Mn$_{3}$Co$_{2}$PtNi$_{2}$ [Fmm2], +2.4% (001) biaxial strain by DFT (PBEsol) (remark: doubtful) -> N(E) within ~0.4 eV of E$_{F}$ 1.201 states/eV per atom, largest on-site spin moment 2.880 μ_B, E(ε) − E(0) 13.11 meV per atom, average in-plane stress (σ$_{xx}$ + σ$_{yy}$)/2 (tensile > 0) 7.161 GPa